Calculations on Y2CuAl (Amm2, #38) with DFT (r2SCAN) yield a formation energy of -0.31 eV/atom.

Calculations on Fr2Li2SiO4 (P-1, #2) with DFT (r2SCAN) yield an energy above hull of 0.0 meV/atom, a density of 6.03 g/cm³ and a formation energy with spin-orbit coupling of -2.320 eV/atom.

With DFT (r2SCAN), we obtain for V4MnSi3 (I4/mcm, #140) a field gradient Vzz (V) of -2.84 ×10²¹ V/m², a field gradient's asymmetry (V) of 0.14, a quadrupole coupling size (V) of 3.58 MHz, a highest NQR line (V) of 0.765 MHz, a field gradient Vzz (Mn) of -4.49 ×10²¹ V/m² and a field gradient's asymmetry (Mn) of 0.73.

With r2SCAN+U, we obtain for CaV3O(PO4)3 (P21, #4) a density of 3.41 g/cm³.

Calculations on Sr2NiTeO6 (I4/m, #87) with r2SCAN+U yield an electron mass (in the ab plane) of 0.44 m_e and an electron mass (along c) of 0.34 m_e.

Calculations on Ca6Pd5 (Immm, #71) with DFT (r2SCAN) yield a mean Bader basin volume (Ca) of 14.8 Å³ and a mean Bader basin volume (Pd) of 34.1 Å³.

Calculations on Ti3GaC (Pmmm, #47) with DFT (r2SCAN) yield a colour CIELAB (L*) of 76, a colour CIELAB (a*) of 1, a colour CIELAB (b*) of 2 and a colour CIELAB (C*) of 3.

With DFT (r2SCAN), we obtain for Y2RuIr3Ge4 (P-4m2, #115) a volume of 17.7 Å³/atom.

With DFT (r2SCAN), we obtain for ZrTa3Nb4 (P4/mmm) a formation energy of 0.05 eV/atom.

With DFT (r2SCAN), we obtain for CsTaCl2F4 (P42/mcm) a calculated least direct gap of 4.76 eV and a calculated band gap with spin-orbit coupling of 4.62 eV.

With DFT (r2SCAN), we obtain for Li2Sc2TiS6 (C2/m, #12) a hole mass (along b) of 0.33 m_e, a hole mass (at 2° from a) of 0.51 m_e and a hole mass (at 2° from the normal to the ab plane) of 4.5 m_e.

Calculations on CoAl2 (P4/mmm, #123) with DFT (r2SCAN) yield a shear modulus of 82.1 GPa, a Young's modulus of 205 GPa, a Poisson ratio of 0.25, a density of 4.27 g/cm³, a hydrostatic bulk modulus of 133 GPa and a universal anisotropy index of 0.93.

With DFT (r2SCAN), we obtain for Ba3Sc2O5Te (P4/mmm, #123) a nearest neighbours (Sc–O) of 1.97 Å, a nearest neighbours (Ba–O) of 2.71 Å and a nearest neighbours (Ba–Te) of 3.58 Å.

With DFT (r2SCAN), we obtain for NaYGe2O6 (C2/c) an electron effective mass of 0.45 m_e.

With DFT (r2SCAN), we obtain for Ca2Pd5Ga4 (Fmmm, #69) a states at the Fermi level of 0.39 per eV per atom.

Calculations on Na2TlPuCl8 (P2/m, #10) with r2SCAN+rVV10 shifted to the HSE06 gap yield a calculated onset above band gap of 0.27 eV, an onset of direct absorption at 10 per μm of 4.79 eV, a direct absorption at 589 nm of 0.31 per μm and an efficiency of an ideal solar cell 0.5 μm thick by direct absorption of 14.6 %.